First-principles data

Compound, Space group, System, Functional, Remark, Result
monoclinic SnHfV2S8, "P2/m, #10", -, HSE06+D3(BJ), doubtful: the cell isn't fully relaxed, average volume per atom 19.3 Å³ per atom
tetragonal ordered Cd0.4Hg0.4Zn0.2S, "I-4m2, #119", (001) plane strained biaxially by -1.5%, DFT (PBEsol), -, ΔE vs. the undeformed cell 1.809 meV/atom; mean in-plane normal stress in the tension-positive convention -0.821 GPa
monoclinic ZnInGaHfN4, "Pm, #6", -, HSE06 hybrid DFT, -, B_0 154 GPa
rhombohedral AgB, "R-3m, #166", -, PET-OMat-S (machine-learned potential), -, average volume per atom 12.3 Å³ per atom